## wurtzite Al₀.₇₅Sc₀.₂₅N:C,O (2.08% C and 2.08% O on an anion-site basis), stress-free, Al₃₆Sc₁₂CN₄₆O SQS supercell, one configuration
r²SCAN+rVV10 results
static relative permittivity εr normal to c at constant strain: 9.06
low-frequency dielectric constant for E ∥ c, clamped cell: 12.84

## wz-AlN:Ca,Ti with 8.33% Ca and 8.33% Ti as percentages of all cation sites, (0001) epitaxial film, -2% biaxial strain, alloy modeled by one Al₄₀Ca₄Ti₄N₄₈ SQS
r²SCAN+rVV10 results
remark: not checked against measurements
static relative permittivity εr normal to c at constant strain: 8.74
low-frequency dielectric constant for E ∥ c, clamped cell: 10.92

## wurtzite AlN with Ga on 33.3% of the cation sites, stress-free, one quasi-random Al32Ga16N48 cell
GGA-PBEsol results
static relative permittivity εr normal to c at constant strain: 8.83
low-frequency dielectric constant for E ∥ c, clamped cell: 10.13

## wz-GaN:Zn,Si with 16.7% Zn and 16.7% Si as percentages of all cation sites, (0001) epitaxial film, 0% biaxial strain, alloy modeled by one Ga₃₂Zn₈Si₈N₄₈ SQS
r²SCAN+rVV10 results
remark: not checked against measurements
static relative permittivity εr normal to c at constant strain: 9.94
low-frequency dielectric constant for E ∥ c, clamped cell: 10.88

## wz-GaN:Sr,Ge with 16.7% Sr and 16.7% Ge as percentages of all cation sites, stress-free, Ga₃₂Sr₈Ge₈N₄₈ SQS supercell, one configuration
GGA-PBEsol results
remark: not checked against measurements; linear only in small fields
static relative permittivity εr normal to c at constant strain: 12.43
low-frequency dielectric constant for E ∥ c, clamped cell: 15.75

## wurtzite Zn₀.₆₇Mg₀.₃₃O doped with Sn (4.17% of cation sites), charge-compensated by cation vacancies (4.17% of cation sites), stress-free, Zn₂₈Mg₁₆Sn₂O₄₈ SQS supercell, one configuration
r²SCAN results
remark: not checked against measurements
static relative permittivity εr normal to c at constant strain: 7.34
low-frequency dielectric constant for E ∥ c, clamped cell: 10.27

## boron-doped wurtzite AlN (8.33% of cation sites), (0001) epitaxial film, -3% biaxial strain, alloy modeled by one Al₄₄B₄N₄₈ SQS
r²SCAN+rVV10 results
remark: not checked against measurements
static relative permittivity εr normal to c at constant strain: 7.62
low-frequency dielectric constant for E ∥ c, clamped cell: 9.33

## wurtzite-structure ZnO with an overall cation-site Mg fraction of 50% and the dopants placed only in every other basal plane, no applied stress or strain, modeled with a Zn₂₄Mg₂₄O₄₈ cell
r²SCAN results
remark: not checked against measurements
static relative permittivity εr normal to c at constant strain: 6.97
low-frequency dielectric constant for E ∥ c, clamped cell: 7.56

## wz-AlN:Mg,Hf with 4.17% Mg and 4.17% Hf as percentages of all cation sites, stress-free, Al₄₄Mg₂Hf₂N₄₈ SQS supercell, one configuration
HSE results
static relative permittivity εr normal to c at constant strain: 7.97
low-frequency dielectric constant for E ∥ c, clamped cell: 9.77

## lutetium-doped wurtzite AlN (33.3% of cation sites), (0001) epitaxial film, +3% biaxial strain, alloy modeled by one Al₃₂Lu₁₆N₄₈ SQS
GGA-PBEsol results
remark: not checked against measurements
static relative permittivity εr normal to c at constant strain: 10.41
low-frequency dielectric constant for E ∥ c, clamped cell: 15.41

## wurtzite Al₀.₇₅Sc₀.₂₅N carrying Ti on the cation sublattice at 8.33% site occupancy and C on the anion sublattice at 8.33% site occupancy, stress-free, Al₃₂Sc₁₂Ti₄C₄N₄₄ SQS supercell, one configuration
GGA-PBEsol results
static relative permittivity εr normal to c at constant strain: 10.74
low-frequency dielectric constant for E ∥ c, clamped cell: 15.88

## AlN:P (wurtzite, 8.33% of anion sites substituted), no applied stress or strain, modeled with an Al₄₈P₄N₄₄ cell
r²SCAN results
static relative permittivity εr normal to c at constant strain: 8.42
low-frequency dielectric constant for E ∥ c, clamped cell: 10.62

## wurtzite AlN with Sc on 25% of the cation sites, with the dopants filling adjacent basal planes in turn, stress-free, Al36Sc12N48 cell
r²SCAN results
static relative permittivity εr normal to c at constant strain: 9.42
low-frequency dielectric constant for E ∥ c, clamped cell: 10.34

## yttrium-doped wurtzite GaN (33.3% of cation sites), (0001) epitaxial film, +3% biaxial strain, alloy modeled by one Ga₃₂Y₁₆N₄₈ SQS
GGA-PBEsol results
remark: not checked against measurements
static relative permittivity εr normal to c at constant strain: 13.31
low-frequency dielectric constant for E ∥ c, clamped cell: 18.13

## wz-Al₀.₆₇Sc₀.₃₃N:Zn,Ti with 4.17% Zn and 4.17% Ti as percentages of all cation sites, stress-free, Al₂₈Sc₁₆Ti₂Zn₂N₄₈ SQS supercell, one configuration
r²SCAN results
static relative permittivity εr normal to c at constant strain: 9.92
low-frequency dielectric constant for E ∥ c, clamped cell: 14.02

## wurtzite AlN with Hf on 6.25% of the cation sites and compensating vacancies on 2.08% of the cation sites, (0001) film at +2% biaxial strain, one quasi-random Al44Hf3N48 cell
LDA results
remark: not checked against measurements
static relative permittivity εr normal to c at constant strain: 8.88
low-frequency dielectric constant for E ∥ c, clamped cell: 11.23